When a (001) slab of monoclinic NbRh (P2/m, No. 10) (11.3 Å film) is calculated with OFR2 (remark: doubtful: it includes the strain energy of another functional's geometry), the surface energy is 2.25 J/m². When the (11-20) surface of PbMn2Cl6 (P-31m) (12.9 Å film) is calculated with HSE06 hybrid DFT, the surface energy is 0.17 J/m². We ran r2SCAN meta-GGA on a (101) slab of tetragonal MgSc3Fe2 (P4/mmm, No. 123) (11.9 Å film) (remark: doubtful: a missing or small moment may come from starting with too little spin, or none) and found that its surface energy is 1.13 J/m². When a (001) slab of NaCl-type RuH (11.9 Å film) is calculated with HSE06 hybrid DFT (remark: doubtful: it includes the strain energy of another functional's geometry), the surface energy is 2.04 J/m².